First-principles data

formula & symmetry & system & functional & remark & result \\
\hline
Al4P3As & I-42m & - & PBEsol & - & formation energy -0.54 eV per atom \\
NdAuPb & P63/mmc & - & SevenNet-0 (machine-learned potential) & - & formation energy -0.59 eV per atom \\
InAlSb2 & P3m1 & +1.5% uniaxial deformation along [11-20], cell otherwise fixed & r²SCAN & without LO-TO splitting & highest zone-center phonon frequency 306 cm⁻¹ \\
Ta2O5 & Pmmn & - & LAK & - & mean electron effective mass 0.54 electron masses \\